DFT results

Task: estimate the PBEsol on HSE06 geometries result for the (Cl_O–Nb_Zr) defect complex in baddeleyite (ZrO2) (charge +1, spin 1/2, on the O site with 3 Zr at a mean 2.09 Å, about C1 symmetry, nucleus: Zr with 7 O at 2.04 to 2.26 Å, 3.35 Å from the atom with the most spin) (remark: hardly checked against measurements for such a metal; the isotropic part lacks core polarization).
Answer: b(⁹¹Zr) (axial hf coupling, A∥ = a + 2b) 0.59 MHz

Q: What does r2SCAN+rVV10 give for the band of the bend of CH bonded to two C and Ru (the 2nd highest in wavenumber of 5 such; 2 modes per cell) at the reacting site after the step RuCp2 → C10H9Ru* + H* (RuCp2 dissociates at a C-H bond of a ring) on Ru(0001), with a quarter layer of O in hcp hollows (2×2) (1.0 nm² cell) (remark: the product may have lower forms)?
A: The share of the assigned vibration in the band is 76 %.

Task: estimate the hybrid DFT (HSE06) result for a Si dangling bond (backed by three Si, a centre of the Pb family) near the interface of SiO2 on Si(001) (model 2) (1.2 Å into the Si from interface 2, total charge 0, reaction: Si-H + NH3 → Si-NH2 + H2) (remark: one path at one site in one model; the bonds that change differ from those named; the products have a lower arrangement; not checked against measurements).
Answer: final-state energy relative to the isolated neutral passivated site and gas-phase NH3 1.57 eV

Task: estimate the PBE0-D3(BJ)/SMD//B3LYP-D4 result for Y–O bond cleavage in YF2(H2O)-OY(OH)2(H2O) (a cluster model of Y2O3) by H2O2 in aqueous solution with the reagent's O–O bond left intact (3 addl. explicit H2O, 1 M etchant, alt. path (not lowest found), ligand association at the metal first) (remark: this method missed its lab check; the metal has fewer neighbors than in many solids, so may react far more easily than its film; the metal may hold too few waters; ωB97M-V's barriers on metals are below measured ones; forms with a further bridge, which can be much lower, were left out).
Answer: activation free energy at 25 °C (largest rise from the reactants or any earlier minimum) 37.3 kJ mol⁻¹

Task: estimate the HSE06 ΔSCF on r2SCAN+rVV10 geometries result for a C atom (in a molecule with no bond to the surface; bonded to 3 H and N; one of 2 alike) of intact adsorbed Me2NNH2 on α-cristobalite SiO2(101) with 4.9 single silanols per nm² (coverage 0.61 per nm²) (remark: its lab check passed, but had no case like this).
Answer: EB(C 1s) (adsorbate-free surface E_vac = 0, calibrated to one experimental line) 291.94 eV

Task: estimate the harmonic transition-state theory on r2SCAN+rVV10//rev-vdW-DF2 result for the SiH2I2* → SiH2I* + I* elementary reaction on Si-terminated Mo3Si ((110) facet) with an I precoverage of 5.9 per nm² (surface cell area 1.35 nm²) (remark: the same calculation in rev-vdW-DF2 missed its lab check on clean surfaces' barriers; only an estimate, as no saddle converged).
Answer: log₁₀ of the forward rate constant kf (s⁻¹) at 200 °C -8.3, log₁₀ of the forward rate constant kf (s⁻¹) at 300 °C -4.8, log₁₀ of the forward rate constant kf (s⁻¹) at 400 °C -2.3 and common logarithm of the rate constant of the back reaction in s⁻¹ per site, at 300 °C and unit coverages 8.3

Task: estimate the LAK with a full core hole on r2SCAN geometries result for an O atom (of a hydroxyl; neighbours Ga at 1.87 Å (which has 5 O), Ga at 1.98 Å (5 O); H at 0.964 Å; 0.96 Å from the defect) at interstitial H (charge +1; as a hydroxyl; nearest metals Ga at 2.5 Å, Ga at 2.5 Å, Ga at 2.8 Å, Ga at 2.8 Å and In at 3.0 Å) in amorphous In-Ga-Zn oxide (In:Ga:Zn = 1:4:1) (1 eV broadening, energy scale calibrated to ZnO's measured peak) (remark: not checked against measurements; a learned potential made the glass).
Answer: σ_peak (O K-edge absorption, 1st of 2 peaks) 1.58 Mb and σ_peak (O K-edge, 2nd of 2 peaks) 0.52 Mb

Task: estimate the RPBE//rev-vdW-DF2 result for BH2OC(CF3)(CHC(CF3)(O))(a) → BHOC(CF3)(CHC(CF3)(O))(a) + H(a) on iridium(111) (remark: the path may not begin at the reactant's pose; no saddle was found on the path).
Answer: highest energy on the proposed pathway, relative to the vapour-phase reactant 0.03 eV

Q: What does HSE06+D3(BJ)//r2SCAN+rVV10 give for a single Al adatom on diamond(111) passivated by one H per top-layer C atom (remark: the same calculation in r2SCAN+rVV10 missed its lab check on metal adatoms)?
A: The E_ads (vs. isolated atom, negative = bound) is -0.398 eV.

Task: estimate the PW6B95-D3(BJ)//ωB97X-D3(BJ) result for the gas-phase ligand exchange Ir(Me-amd)(CO)2 + Si2H6 → IrH(CO)2 + CH3NC(CH3)N(CH3)SiH2SiH3 (Me-amd: N,N'-dimethylacetamidinate) (remark: not checked against measurements).
Answer: TS enthalpy at 298 K relative to separated reactants (singlet pathway, step 2 of 2) 45.9 kJ mol⁻¹

Task: estimate the hybrid DFT (HSE06) result for As on Ge's site next to Si on Ge's site in rutile GeO2 (space group P42/mnm) (charge 0, spin 1/2, about C2v symmetry, nucleus: O with 1 Si at 1.78 Å, 1 Ge at 1.93 Å and 1 As at 1.95 Å, 1.95 Å from the atom with the most spin, mean of 2 alike) (remark: this charge is never the stable one).
Answer: Fermi contact hyperfine coupling a_iso of ¹⁷O -88.3 MHz, ¹⁷O anisotropic HFCC A_aniso (A∥ = A_iso + 2A_aniso) -17.2 MHz, CQ(¹⁷O) 7.84 MHz, asymmetry of the EFG tensor 0.09, net spin within the atom's Voronoi cell 0.102 electrons and PAW-sphere s spin population of the atom 0.010 electrons

Task: estimate the r2SCAN-D4/SMD//B3LYP-D4 result for the aqueous cleavage of the Ge-O bond of Ge(GeH3)3-OH (a cluster model of germanium) by F⁻ (3 extra explicit H2O, [etchant] = 1 M, associative pathway) (remark: this method missed its lab check; the change with temperature is unreliable; rough, as its top isn't a saddle).
Answer: log10(k_Eyring/s⁻¹) per bond at 80 °C with 1 mol/L etchant 0.5